adsorbate-free Cu (111) facet, C atom (bonded to H, O and 2 C; C-O 1.44 Å, C-C 1.51 Å; one of 3 alike) of intact adsorbed Ti(OiPr)4, coverage 0.67 per nm² / PBEsol ΔSCF on r²SCAN+rVV10 geometries (remark: not checked against measurements) / core-level C 1s binding-energy shift (relative to C bonded to H, O and 2 C in gaseous Ti(OiPr)4, after adding the adsorbate-free surface's work function) -0.50 eV